[RPBE//rev-vdW-DF2] formation of C* and O* from CO* on Ru(0001) already covered by 5.9 CO per nm², 1.02 nm² cell (remark: not checked against measurements): reaction energy at infinite separation of the adsorbed species = 0.36 eV